{"compound": "dissociation of adsorbed BH into adsorbed B and H on Ir(211) with 14.6 preadsorbed F atoms per nm²", "system": "cell cross-section 1.09 nm^2", "method": "harmonic transition-state theory on optB88-vdW//rev-vdW-DF2", "remark": "the same calculation in rev-vdW-DF2 missed its lab check on clean surfaces' barriers; the layer rearranges into a higher form than its reference, and a lower one may exist; an adsorbed state may be short-lived; the layer has a lower arrangement that the search missed; the layer rearranges into a lower form than its reference; the products may have a lower form, or attract", "common logarithm of the rate constant of the back reaction in s⁻¹ per site, at 300 °C and unit coverages": 13.1}